* L10 FeNi (P4/mmm), (001) biaxial strain, ε = +1%: AM05 lowest optical phonon frequency at Γ (imaginary shown as negative) 206.4 1/cm
* SnPbSi<sub>6</sub> (R3m): PET-OMat-S (machine-learned potential) lowest optical phonon frequency at Γ (imaginary shown as negative) 58.88 1/cm
* ZrAlB4 (Pmmm): PET-OMat-S (machine-learned potential) lowest optical phonon frequency at Γ (imaginary shown as negative) 109.6 1/cm
* NiPd (P6<sub>3</sub>/mmc): EAM (force field) lowest optical phonon frequency at Γ (imaginary shown as negative) 56.52 1/cm
* O3-NaRhO2 (R-3m), +3% biaxial strain in the (0001) plane: PBEsol lowest optical phonon frequency at Γ (imaginary shown as negative) 165.2 1/cm, average electronic part of the relative permittivity 7.344, zero-frequency electronic refractive index (directional average) 2.710
* Y<sub>2</sub>Ni<sub>2</sub>O<sub>3</sub>S<sub>3</sub> (P-4m2): CHGNet 0.3.0 (machine-learned potential) lowest optical phonon frequency at Γ (imaginary shown as negative) -86.92 1/cm
* FePtAuNi (Pmmm): SevenNet-0 (machine-learned potential) (remark: not the ground state) lowest optical phonon frequency at Γ (imaginary shown as negative) 49.22 1/cm
* tungsten digermanide (I4/mmm): PBE lowest optical phonon frequency at Γ (imaginary shown as negative) 159.4 1/cm
* LaPb<sub>3</sub> (Pm-3m), using the LaSn<sub>3</sub> cell parameters: PBE lowest optical phonon frequency at Γ (imaginary shown as negative) 67.95 1/cm
* hafnium(IV) silicate (I-4m2), (001) biaxial strain, ε = +1.5%: LDA lowest optical phonon frequency at Γ (imaginary shown as negative) 130.7 1/cm, average electronic part of the relative permittivity 3.883, zero-frequency electronic refractive index (directional average) 1.970, signed birefringence (n<sub>ε</sub> − n<sub>ω</sub>) 0.033; vs experimental value: unstrained HfSiO4 (phase not stated): electronic permittivity 3.8
* Cd5S3Se2 (R3m): r2SCAN lowest optical phonon frequency at Γ (imaginary shown as negative) 25.04 1/cm
* CdGa2O4 (I-4): PBEsol lowest optical phonon frequency at Γ (imaginary shown as negative) 102.7 1/cm